{"compound": "CuNiF4", "space_group": "P21/c", "system": "(010) surface, ending in 2 F over CuNi, from the bulk band edges", "method": "r2SCAN+U", "electron affinity [eV]": 6.1}